First-principles data

Compound; Symmetry; Method; Result
La2 Pd1 Pt1 Zn1; P2₁/m, monoclinic; DFT-r2SCAN; "states at the Fermi level per eV per atom of its element (La 5d) 0.87; states at the Fermi level per eV per atom of its element (La 4f) 0.096; states at the Fermi level per eV per atom of its element (Pd 4d) 0.11; states at the Fermi level per eV per atom of its element (Pt 5d) 0.12; states at the Fermi level per eV per atom of its element (Zn 3d) 0.006"
Ga2 La8 Rh1; C2/m, monoclinic; DFT-r2SCAN; "width of hyperbolic range 0.00 eV; mean interband ε2 from 800 to 2500 nm 49"
Pd1 Rh1 Zn6; Fmmm, orthorhombic; DFT-r2SCAN; "absorption of a small sphere in water (400 to 700 nm) 19 μm²/μm³; absorption of a small sphere in water (700 to 1350 nm) 3.3 μm²/μm³"
Tl2ThCl6; P21/c; r2SCAN+rVV10; "energy above hull 60 meV/atom; cohesive energy 4.07 eV/atom; density 5.02 g/cm³; formation energy with spin-orbit coupling -1.924 eV/atom"
Au3 Pt1 Sc4; Pmmm, orthorhombic; DFT-r2SCAN; "shear modulus 42.0 GPa; Young's modulus 113 GPa; Poisson ratio 0.35; density 10.6 g/cm³; hydrostatic bulk modulus 124 GPa; universal anisotropy index 0.46"
Ba1 H1 Sb1 Zn1; P3m1, trigonal; DFT-r2SCAN; distance to the next valence band 0.00 eV
Ac1 As2 La1 O8; I4̄m2, tetragonal; DFT-HSE06; "calculated least direct gap 6.00 eV; calculated band gap with spin-orbit coupling 5.88 eV; calculated least direct gap with spin-orbit coupling 5.97 eV"
Al1 Ba2 Ga3 Pt4; P4̄m2, tetragonal; DFT-r2SCAN; resistivity times mean free path along worst axis 40.6 ×10⁻¹⁶ Ω m²
C₁₃H₁₁CuN₃O₆; P1̄, triclinic; r2SCAN+rVV10; formation energy -0.33 eV per atom
Sb5 Sr1; C2/m, monoclinic; r2SCAN+rVV10; "states at the Fermi level per eV per atom of its element (Sr 4d) 0.22; states at the Fermi level per eV per atom of its element (Sb 5s) 0.043; states at the Fermi level per eV per atom of its element (Sb 5p) 0.34"
Cu1 La1 O3; Ama2, orthorhombic; DFT-r2SCAN; "bulk over shear modulus 2.29; longitudinal sound speed 5.78 km/s; transverse sound speed 3.04 km/s; mean sound speed 3.40 km/s; Debye temperature 420 K; minimum lattice thermal conductivity 1.1 W/(m K)"
Ir2 Mn1 Ru1; I4/mmm, tetragonal; DFT-r2SCAN; "colour CIELAB (L*) 86; colour CIELAB (a*) 0.00; colour CIELAB (b*) -1; colour CIELAB (C*) 1"
CdP4; P21/c; DFT-r2SCAN; mean electron effective mass 0.55 electron masses
Br3 Cs1 Ga1; P2₁/c, monoclinic; r2SCAN+rVV10; calculated least direct gap 3.69 eV
Ag1 Li1 Sc2 Se4; P2/m, monoclinic; DFT-HSE06; "calculated least direct gap 2.18 eV; calculated band gap with spin-orbit coupling 1.78 eV"
Mn1 O12 Ti1 V4; C2, monoclinic; r2SCAN+U; "energy above hull 58 meV/atom; density 3.33 g/cm³"